Calculated properties

Task: estimate the PBEsol result for Ti substituting for Cu at the (112)[1-10] symmetric tilt grain boundary in θ-CuAl2 (one solute atom per 0.83 nm²) (remark: not checked against measurements; the fracture surfaces are metastable).
Answer: change in Griffith work of interfacial separation per solute atom (Rice-Wang, negative if embrittling), solute at the energetically preferred site on either fracture surface 0.27 eV

Q: What does r2SCAN+rVV10 give for a C atom (bonded to 2 H, C and Se; one of 2 alike) of gaseous diethylselenium (SeEt2) (isolated molecule)?
A: The d(C–H) is 1.09 angstrom, the C–C bond length is 1.52 angstrom and the d(C–Se) is 1.96 angstrom.

Q: What does rev-vdW-DF2 give for an ordered monolayer of the thiol C8H18S (R-SH → RS* + H*, R = octyl, H* on a surface anion) on pristine (-111) facet of monoclinic-phase ZrO₂ (2.25 molecules per nm², 1 per cell) (remark: not checked against measurements)?
A: The average reaction energy per adsorbate (uncoated surface and gas as reference, negative = favourable) is -2.06 eV and the reaction energy per unit area relative to the uncoated surface and gas-phase molecules (negative = favorable) is -4.7 eV/nm².

Q: What does scalar-relativistic r2SCAN give for an isolated pair of neutral P and Sr atoms (lowest electronic state found)?
A: The energy difference ΔE between the second-lowest and lowest electronic configurations found at a separation of 0.25 Å is 0.01 eV, the energy difference ΔE between the second-lowest and lowest electronic configurations found at a separation of 0.3 Å is 0.47 eV, the energy difference ΔE between the second-lowest and lowest electronic configurations found at a separation of 0.6 Å is 0.07 eV, the energy difference ΔE between the second-lowest and lowest electronic configurations found at a separation of 0.7 Å is 0.96 eV, the energy difference ΔE between the second-lowest and lowest electronic configurations found at a separation of 0.8 Å is 0.03 eV and the energy difference ΔE between the second-lowest and lowest electronic configurations found at a separation of 1.1 Å is 0.15 eV.

Task: estimate the transition-state theory on rev-vdW-DF2//r2SCAN+rVV10 result for MoO2Cl2 adsorbed on a full inhibitor layer of acetylacetone (enol) (bound by Hacac → C5H7O2* + ½ H2; 2.5 per nm²) on bare Ru(0001) slab (1.57 nm² cell, gas at 10 Pa) (remark: not checked against measurements; with estimated vibrations).
Answer: log10 θ_mol,eq (fractional, non-reactive) at 400 °C -8.5

Q: What does HSE06 give for the point defect V(Si) in 4H-SiC [P6₃mc] (4H polytype, charge -1, spin 3/2, on the hexagonal site of Si, about C3v symmetry, nucleus: Si with 4 C at 1.89 Å, 4.66 Å from the atom with the most spin, mean of 3 alike) (remark: the isotropic part lacks core polarization)?
A: The ²⁹Si principal hyperfine coupling constant (smallest in magnitude) is -1.03 MHz, the intermediate-magnitude principal value of the ²⁹Si hyperfine tensor is -1.07 MHz and the largest-magnitude principal value of the ²⁹Si hyperfine tensor is -1.89 MHz.

Task: estimate the optB86b-vdW result for a parallel bilayer of MoS2 sliding from AbA BcB to AbA CaC stacking (under a vertical pressure of 8 GPa, sites lettered from the bottom, anions in capitals) (remark: not checked against measurements; sensitive to the choice of valence shells).
Answer: γDW (shear, Frenkel-Kontorova) 1.826 eV/nm, tensile domain wall energy (Frenkel-Kontorova model) 2.951 eV/nm and Frenkel–Kontorova width of a tensile-type domain wall 3.23 nm

Task: estimate the HSE06 on r2SCAN geometries result for a Zn atom (neighbours O at 1.95, 1.98 and 2.01 Å; H at 1.78 and 1.86 Å; nearest metal Zn at 2.94 Å; 1.78 Å from the defect) at an O vacancy holding two H (charge +1; as two H on metals; the missing O was bonded to 1 In and 3 Zn; nearest metals Zn at 1.9 Å, Zn at 2.1 Å, Zn at 2.2 Å, In at 2.4 Å and Zn at 3.0 Å) in amorphous In-Zn oxide (In:Zn = 1:3) (remark: a learned potential made the glass; the structure isn't a minimum in HSE06; this form is never the stable one in HSE06).
Answer: s contribution to the local spin moment in the PAW sphere -0.010 electrons, on-site p spin magnetisation within the PAW radius -0.008 electrons and d-projected spin population within the atomic PAW sphere 0.061 electrons

Q: What does ωB97M-V without VV10//ωB97X-D3(BJ) give for gaseous RhOI (name: iodooxorhodium) (remark: not checked against measurements)?
A: The α_iso (static, electronic) is 11.4 Å3.

Q: What does r2SCAN give for an O atom (of a hydroxyl; neighbours In at 2.12 Å (which has 5 O), In at 2.23 Å (6 O), In at 2.25 Å (6 O); H at 0.984 Å; 0.98 Å from the defect) at interstitial H (charge -1; as a hydroxyl; nearest metals In at 2.6 Å, In at 2.6 Å, In at 2.6 Å, In at 2.8 Å and In at 3.1 Å) in a-In-Ga-O (cation ratio In:Ga = 3:1) (remark: not checked against measurements; a learned potential made the glass; it may ionize in a larger cell; metals trap two of the electrons, and in HSE06 such forms are almost never as stable as charge +1; includes a lasting rearrangement of the glass; without the cell's charged background, about 0.2 eV higher per unit of positive charge; with the core hole its sign may differ)?
A: The initial-state O 1s core-level shift (CLS) from the mean O binding energy in the defect-free film is 0.52 eV and the O 1s binding energy shift without final-state effects, relative to the same atom in the absence of the defect is 0.89 eV.

Q: What does r2SCAN+rVV10 give for a full inhibitor layer of trimethoxy(phenyl)silane (bound by SiPh(OMe)3 → SiC9H13O3* + ½ H2) on bare Mo(110) slab (1.54 nm² cell, 1.3 molecules per nm²)?
A: The mean Si-Mo bond length to the surface is 3.16 angstrom, the mean C-Mo bond length to the surface is 2.44 angstrom, the mean O-Mo bond length to the surface is 2.30 angstrom, the average total Bader charge of the largest chemisorbed fragment of a molecule is -1.91 e and the change in the cell's dipole moment from the uninhibited surface (positive if its positive end points outward) is 1.49 e Å.

Task: estimate the optB88-vdW//rev-vdW-DF2 result for the reaction Ti(N(CH3)2)* → Ti* + N(CH3)2* on Si-terminated TiSi(210) (axes b < c < a) (remark: this method puts whole depositions too far uphill).
Answer: surface reaction energy ΔE, each adsorbate in its own cell 0.92 eV